1. tetragonal Co2RhRu [P4/mmm, tetragonal]: PBE C11 432.9 GPa, C12 103.8 GPa, C13 178.6 GPa, C33 333.4 GPa, C44 181.1 GPa, Voigt-Reuss-Hill Poisson ratio ν_VRH 0.262
2. CoCu [P63/mmc]: PBEsol C11 330.8 GPa, C12 187.6 GPa, C13 105.1 GPa, C33 330.0 GPa, C44 59.85 GPa, Voigt-Reuss-Hill Poisson ratio ν_VRH 0.332
3. rhombohedral TaNaO3 [R3c, rhombohedral]: PBEsol (remark: doubtful: the cell is unstable against strain in DFT) C11 254.5 GPa, C12 76.84 GPa, C13 85.57 GPa, C33 240.3 GPa, C44 -8.97 GPa
4. La2YLuO6 [P3m1]: SevenNet-0 (machine-learned potential) C11 188.8 GPa, C12 143.4 GPa, C13 78.35 GPa, C33 145.6 GPa, C44 54.17 GPa